Calculated properties

Compound & System & Functional & Remark & Result \\
\hline
SiMe3(OMe) adsorbed on Mo(110), with half a layer of O in threefold hollows (2×1) & associative (non-dissociative) adsorption at 0.89 nm⁻² & r2SCAN+rVV10 & at best metastable, as a reacted form is lower in r2SCAN+rVV10 & shortest bond length between an O atom of the adsorbate and an Mo atom of the surface 2.47 Å; largest Δr(Si–O) upon adsorption 0.076 Å; largest Δr(C–O) upon adsorption 0.031 Å; largest Δr(C–H) upon adsorption 0.012 Å \\
COOH adsorbed on Mo/N-terminated β-Mo2N(001) & - & rev-vdW-DF2 & - & closest O(ads)–Mo(surf) contact 2.19 Å; closest C(ads)–Mo(surf) contact 2.10 Å; longest intra-adsorbate O-C bond length 1.45 Å; O–H bond length in the adsorbate 0.99 Å \\
CO2 on the Mo/Si-terminated (110) surface of tetragonal MoSi2 & - & rev-vdW-DF2 & - & closest O(ads)–Mo(surf) contact 2.24 Å; closest C(ads)–Si(surf) contact 1.88 Å; closest C(ads)–Mo(surf) contact 2.35 Å; closest O(ads)–Si(surf) contact 1.78 Å; longest intra-adsorbate O-C bond length 1.46 Å \\